Simulation summary

1. chalcopyrite MgSnSb2, (110) facet: r2SCAN+rVV10 VBM depth below vacuum 5.06 eV